Computed values

ScRhCu4 (F-43m)
functional: SCAN
calculated bandgap energy: 0.00 eV

MoTi3C2Si2 (Pmm2)
functional: SevenNet-l3i5 (machine-learned potential)
V/N: 13.3 A^3/atom